Within r2SCAN ΔSCF on r2SCAN+rVV10 geometries, a Hf atom (in C8H21HfN2O; bonded to 2 N and O, and to 2 O of the surface) of the adsorbed product of the step O-Hf(NEt2)3* + H2O → O-Hf(NEt2)2(OH)* + HNEt2 (earlier: Hf(NEt2)4 binds at O-H and loses NEt2 as HNEt2) on surface-hydroxylated m-HfO2(-111) (2.3 OH_t and 2.3 OH_br per nm²) (coverage 0.76 per nm²) (remark: its lab check passed, but had no case like this; the product may have lower forms; less sure for a transition metal in a compound) is found to have an E_B(Hf 4f7/2) − E_B(substrate Hf 4f7/2) of -0.44 eV, a Hf 4f7/2 core-level shift excluding final-state screening, relative to the same line of the substrate of -0.54 eV and a relaxation contribution to the Hf 4f7/2 chemical shift with respect to the substrate peak of 0.10 eV.